Computed values

Formula	Symmetry	Functional	Rigidity modulus [GPa]	Elastic modulus [GPa]
SrZnF4	I41/a	r²SCAN	20	54
Ti3WAl2	P-3m1	r²SCAN	82	208